Simulation summary

amorphous-phase InGaZnO4, interstitial H (charge 0; as H on metal; nearest metals Zn at 2.0 Å, Ga at 2.5 Å, Zn at 2.6 Å, Ga at 2.8 Å and Ga at 3.2 Å); HSE06 on r²SCAN geometries (remark: not checked against measurements; a learned potential made the glass; the structure isn't a minimum in HSE06; this form is never the stable one in HSE06); root-mean-square width of the entire electron spin resonance spectrum arising from indium, gallium and hydrogen hyperfine interactions: 20.9 mT; standard deviation σ of the entire In, Ga and H hyperfine pattern in ESR after removing the nucleus with the largest contribution: 4.7 mT; spin delocalization (participation ratio, fraction of the ~170-atom cell): 0.022